Simulation summary

compound	space group	system	experiment	method	remark	EA [eV]
Cl6HfLi2	-	Br_Cl defect in a sheet, substituted fraction x = 1/24	-	DFT-PBEsol	-	3.80
(010)-oriented orthorhombic ordered Ge0.75Si0.25 surface	#26	H-terminated 20.6 Å slab	-	DFT (LDA)	-	3.92
(100)-oriented tetragonal ordered Mg0.2Zn0.8Se surface	#82	9.0 Å thin film	-	HSEsol	-	4.18
(100)-oriented orthorhombic Cd2MgS2Se surface	#44	8.3 Å thin film	-	mTASK	-	2.64
(11-20)-oriented rhombohedral Cl2KTl surface	#160	10.8 Å thin film	-	mBEEF	-	1.83
(110)-oriented B1 OZn surface	-	6.0 Å thin film	OZn (wurtzite, P63mc): electron affinity = 4.35 eV	HSE03	-	4.70
(100)-oriented orthorhombic InNa5O4 surface	#59	11.0 Å thin film	-	DFT-PBEsol	-	2.54
Se2V	-	I_Se defect in a sheet, with 12.5% iodine	-	DFT-r2SCAN	doubtful	4.66
Rb2NbO3F	-	(100) film, about 10 Å thick, with Cs for the outermost Rb	-	HSEsol	-	2.82
(100)-oriented tetragonal AgBr6Cs2Cu surface	#139	14.8 Å thin film	-	DFT-PBEsol	-	5.70
(010)-oriented monoclinic AsGePZn surface	#9	15.7 Å thin film	-	WC	-	4.55
(010)-oriented monoclinic GaPSbSr2 surface	#11	8.8 Å thin film	-	DFT (LDA)	-	3.44
(11-20)-oriented rhombohedral AuCsF6 surface	#166	4.0 Å thin film	-	TM	-	5.74
(100)-oriented orthorhombic AgInS2 surface	-	10.5 Å thin film	-	DFT-r2SCAN	-	4.71
(001)-oriented pyrite-type O2Pb surface	-	5.4 Å thin film	-	DFT-r2SCAN	-	6.80
(100)-oriented orthorhombic Al2As3In3P2 surface	#44	4.1 Å thin film	-	HISS	-	3.38
(110)-oriented orthorhombic LaOS surface	#64	10.7 Å thin film	-	r²SCAN+D4	-	1.60
BaV2CoO8	P-3	(10-10) surface, 8.9 Å film	-	DFT-HSE06	doubtful: this k-mesh is coarse for a metal	7.24
(010)-oriented orthorhombic Sc2Te3 surface	#71	14.4 Å thin film	-	HISS	-	4.16
(010)-oriented monoclinic Al2Ga2InP5 surface	#8	7.8 Å thin film	-	HISS	-	3.95
(001)-oriented monoclinic O6SrV2 surface	#15	5.6 Å thin film	-	DFT-PBEsol	-	5.33
(110)-oriented orthorhombic O6V2Zn surface	#38	3.7 Å thin film	-	DFT-HSE06	-	4.50
CdZn2Te3	Imm2	(010) surface, 13.2 Å film	-	HISS	-	3.42
BiSbSeTe2	-	sheet	-	MGGAC	doubtful	4.30
Br6Rb2Zr	-	film with its surfaces parallel to the (111) planes, approximately 12 Å thick, indexed in the ordered unit cell, with Cs on the outermost Rb sites	-	DFT-PBEsol	-	3.41
AsP5	-	two-dimensional (2D) nanosheet	-	BEEF-vdW	doubtful	4.40
YMoN3	Ama2	(100) surface, 7.4 Å film	-	r²SCAN+SOC	-	2.52
(110)-oriented cubic H6LiNa2Rh surface	#225	5.1 Å thin film	-	DFT-r2SCAN	-	1.80
MoTe2	-	sheet	-	MS-B86bl	-	3.80
(010)-oriented orthorhombic Ba2Se3 surface	#36	17.6 Å thin film	-	HSE12	-	2.18
SnTe2Zn	-	neutral V_Te defect (next to 3 Zn) in a sheet, 36 atoms/cell	-	HISS	doubtful	4.47
YInGaN3	-	(100) film, about 11 Å thick (on the ordered crystal's own axes), with Sb for the outermost N	-	HISS	-	3.90